Calculated properties

We ran r2SCAN+rVV10 on butanal adsorbed on TiN(111), with a full layer of NH in the places of the next N (molecular adsorption, coverage 1.08 nm⁻²) (remark: not checked against measurements; an idealized termination) and found that its adsorption energy E_ads (negative = exothermic) is -0.51 eV. We ran r2SCAN+rVV10//rev-vdW-DF2 on CO on CO-precovered Rh(111) (precoverage 4.0 nm⁻²) (in-plane cell area 1.01 nm²) (remark: the same calculation in rev-vdW-DF2 missed its lab check on clean surfaces; the slab's lower magnetic state isn't used) and found that its E_ads (negative if bound) is -2.15 eV and its change in adsorption energy relative to the clean surface (positive = weaker binding) is 0.16 eV. When atomic O adsorbed on bare α-MoO3(010) (coverage 0.77 per nm²) is calculated with HSE06-D3//r2SCAN+rVV10 (remark: not checked against measurements), the adsorption energy E_ads (negative = exothermic) is -1.78 eV and the E(adsorbate/surface) − E(surface) − ½E(O2) is 0.93 eV. When HfCl4 adsorbed on bare rutile GeO2(110) (coverage 0.93 per nm², intact) is calculated with ωB97M-V//r2SCAN+rVV10 (remark: not checked against measurements; depends on the slab's thickness), the adsorption energy E_ads (negative = exothermic) is -2.50 eV. When AlMe3 adsorbed on bare Ti(0001) (molecular adsorption, coverage 0.84 nm⁻²) is calculated with vdW-DF2 (remark: the same calculation in r2SCAN+rVV10 missed its lab check; counts from the monomer, though the vapour can be largely dimers; at best metastable, as a reacted form is lower in r2SCAN+rVV10), the adsorption energy E_ads (negative = exothermic) is -1.00 eV. When acetic acid adsorbed on amorphous HfO2 with 6.7 F per nm² (molecular adsorption, coverage 0.84 nm⁻²) is calculated with rev-vdW-DF2//r2SCAN+rVV10 (remark: not checked against measurements; one small patch, and a learned potential made the glass; the surface is metastable, as it has a lower form; at best metastable, as a reacted form is lower in r2SCAN+rVV10; a bond of the surface opens), the adsorption energy E_ads (negative = exothermic) is -1.43 eV. We ran RPBE//rev-vdW-DF2 on SiHI3 adsorbed on Co/Si-terminated CoSi(100) (remark: the same calculation in rev-vdW-DF2 missed its lab check; an adsorbate has partly split; some starts fell apart, so it may be short-lived) and found that its E_ads (negative if bound) is -1.23 eV and its formation energy relative to HI(g), SiH4(g) and H2(g) is -3.04 eV. When CH3NCH2 adsorbed on the Al-terminated (110) surface of γ-TiAl is calculated with optB88-vdW//rev-vdW-DF2 (remark: the same calculation in rev-vdW-DF2 missed its lab check), the E_ads (negative if bound) is -1.52 eV and the formation energy relative to CH4(g), NH3(g) and H2(g) is 1.53 eV. We ran rev-vdW-DF2//r2SCAN+rVV10 on SiH4 adsorbed on bare In0.5Ga0.5As(110) (coverage 0.69 per nm², intact) (remark: the same calculation in r2SCAN+rVV10 missed its lab check; the alloy is an ordered stand-in) and found that its adsorption energy E_ads (negative = exothermic) is -0.28 eV. When CH3CHCH2 on Al-terminated Al3Ti(110) is calculated with RPBE//rev-vdW-DF2 (remark: the same calculation in rev-vdW-DF2 missed its lab check), the E_ads (negative if bound) is 0.38 eV and the ΔE_form (ref. CH4(g) and H2(g)) is 3.42 eV. When GeH4 adsorbed on monolayer MoS2 (freestanding) (molecular adsorption, coverage 0.72 nm⁻²) is calculated with rev-vdW-DF2//r2SCAN+rVV10 (remark: not checked against measurements), the adsorption energy E_ads (negative = exothermic) is -0.19 eV. We ran RPA+rSE@PBEsol//r2SCAN+rVV10 on HfCl4 adsorbed on Ge(100)-(2×1) with one OH and one H per dimer, all OH on the same side of the row (molecular adsorption, coverage 0.78 nm⁻²) (remark: not checked against measurements; at best metastable, as a reacted form is lower in r2SCAN+rVV10) and found that its adsorption energy E_ads (negative = exothermic) is -1.81 eV. When O3 adsorbed on hydroxylated monoclinic ZrO2(-111), with 4.5 bridging OH per nm² (coverage 0.75 per nm², intact) is calculated with rev-vdW-DF2//r2SCAN+rVV10 (remark: not checked against measurements), the adsorption energy E_ads (negative = exothermic) is -0.71 eV. When atomic Br adsorbed on Mo(110) precovered with 6.2 I per nm² (1.12 nm² cell) is calculated with r2SCAN+rVV10//rev-vdW-DF2 (remark: the same calculation in rev-vdW-DF2 missed its lab check on clean surfaces), the E_ads (negative if bound) is -3.55 eV and the change in adsorption energy relative to the clean surface (positive = weaker binding) is 0.69 eV. When CH4 adsorbed on amorphous Si3N4 with 4.3 NH2 and 4.3 NH per nm² (coverage 0.86 per nm², intact) is calculated with ωB97M-V//r2SCAN+rVV10 (remark: not checked against measurements; one small patch, and a learned potential made the glass; the surface is metastable, as it has a lower form), the adsorption energy E_ads (negative = exothermic) is -0.22 eV. We ran rev-vdW-DF2 on CH3NH2* on Cu(111) (remark: this method missed its lab check) and found that its E_ads (negative if bound) is -0.83 eV and its formation energy relative to CH4(g), NH3(g) and H2(g) is 0.21 eV. We ran rev-vdW-DF2 on SiH3F on Si-terminated TaSi2(10-12) (remark: this method missed its lab check; some starts fell apart, so it may be short-lived) and found that its E_ads (negative if bound) is -0.98 eV and its formation energy relative to HF(g), SiH4(g) and H2(g) is -2.08 eV. We ran RPBE-D3//r2SCAN+rVV10 on amorphous SiO2 bearing 4.1 Si-CH3 per nm², with adsorbed W(CO)6 (molecular adsorption, coverage 0.69 nm⁻²) (remark: not checked against measurements; one small patch, and a learned potential made the glass) and found that its adsorption energy E_ads (negative = exothermic) is -0.58 eV. We ran rev-vdW-DF2 on SiBr2 on Si-terminated Mo3Si(110) (remark: this method missed its lab check; some starts fell apart, so it may be short-lived) and found that its E_ads (negative if bound) is -2.52 eV and its formation energy relative to HBr(g), SiH4(g) and H2(g) is -2.74 eV. When MgCp2 adsorbed on a free sheet of graphene (molecular adsorption, coverage 0.77 nm⁻²) is calculated with RPBE-D3//r2SCAN+rVV10 (remark: not checked against measurements), the adsorption energy E_ads (negative = exothermic) is -0.47 eV. We ran RPBE-D3//r2SCAN+rVV10 on TaCl5 adsorbed on amorphous Al2O3 with 7.2 OH per nm² (coverage 0.90 per nm², intact) (remark: not checked against measurements; one small patch, and a learned potential made the glass; the surface is metastable, as it has a lower form; a bond of the surface opens) and found that its adsorption energy E_ads (negative = exothermic) is -1.77 eV. When TiCl4 adsorbed on the (131) surface of C54-phase TiSi2 with mixed Si/Ti termination (lattice parameters a < b < c) is calculated with rev-vdW-DF2 (remark: this method missed its lab check), the E_ads (negative if bound) is -3.29 eV and the energy of formation from Ti(s), HCl(g) and H2(g) is -8.09 eV. We ran RPBE-D3//r2SCAN+rVV10 on AlEt3 adsorbed on Si0.5Ge0.5(100)-(2×1), with one H on each dimer atom (molecular adsorption, coverage 0.82 nm⁻²) (remark: not checked against measurements; one random arrangement of the alloy; counts from the monomer, though the vapour can be largely dimers; at best metastable, as a reacted form is lower in r2SCAN+rVV10) and found that its adsorption energy E_ads (negative = exothermic) is -0.66 eV. We ran r2SCAN+rVV10 on Si2H6 adsorbed on the bare a-InGaZnO4 surface (a = amorphous) (molecular adsorption, coverage 0.86 nm⁻²) (remark: not checked against measurements; one small patch, and a learned potential made the glass; at best metastable, as a reacted form is lower in r2SCAN+rVV10) and found that its adsorption energy E_ads (negative = exothermic) is -0.95 eV. When Ru(tmm)(CO)3 adsorbed on Ru(0001) precovered with 10.1 H per nm² (1.59 nm² cell, tmm: trimethylenemethane) is calculated with optB88-vdW//rev-vdW-DF2 (remark: the same calculation in rev-vdW-DF2 missed its lab check on clean surfaces; an adsorbed state may be short-lived; the search may have missed a lower arrangement of the layer), the E_ads (negative if bound) is -2.58 eV and the change in adsorption energy relative to the clean surface (positive = weaker binding) is 0.64 eV. When NH3 adsorbed on the clean IrO2(110) surface (molecular adsorption, coverage 0.83 nm⁻²) is calculated with r2SCAN+rVV10 (remark: this method missed its lab check; the thin slab distorts), the adsorption energy E_ads (negative = exothermic) is -2.64 eV. When Al(CH3CH(CH2)CH3)2Cl adsorbed on Al-terminated θ-CuAl2(001) is calculated with r2SCAN+rVV10//rev-vdW-DF2 (remark: the same calculation in rev-vdW-DF2 missed its lab check), the E_ads (negative if bound) is -1.67 eV and the energy of formation from Al(s), CH4(g), HCl(g) and H2(g) is 2.94 eV. When NH3 adsorbed on fluorinated wurtzite ZnO(0001), with 5.6 bridging F per nm² (molecular adsorption, coverage 0.92 nm⁻²) is calculated with RPBE-D3//r2SCAN+rVV10 (remark: not checked against measurements; the slab has an unscreened polarization field; a bond of the surface opens), the adsorption energy E_ads (negative = exothermic) is -1.29 eV. When HBr adsorbed on bare GaAs(110) (coverage 0.74 per nm², intact) is calculated with ωB97M-V//r2SCAN+rVV10 (remark: the same calculation in r2SCAN+rVV10 missed its lab check; at best metastable, as a reacted form is lower in r2SCAN+rVV10), the adsorption energy E_ads (negative = exothermic) is -0.41 eV. When RuO4 adsorbed on Si(111), with one H on each top Si atom (coverage 0.87 per nm², intact) is calculated with rev-vdW-DF2//r2SCAN+rVV10 (remark: not checked against measurements; at best metastable, as a reacted form is lower in r2SCAN+rVV10; a bond of the surface opens), the adsorption energy E_ads (negative = exothermic) is -2.25 eV. When cyclo[CH2CH2CH2CH2CH2] adsorbed on N-terminated ε-TaN(10-11) is calculated with rev-vdW-DF2 (remark: this method missed its lab check), the E_ads (negative if bound) is -0.77 eV and the ΔE_form (ref. CH4(g) and H2(g)) is 2.68 eV. We ran rev-vdW-DF2//r2SCAN+rVV10 on acetic acid adsorbed on chlorinated rutile TiO2(110), with 2.6 terminal Cl and 2.6 bridging Cl per nm² (molecular adsorption, coverage 0.87 nm⁻²) (remark: not checked against measurements; depends on the slab's thickness) and found that its adsorption energy E_ads (negative = exothermic) is -1.45 eV.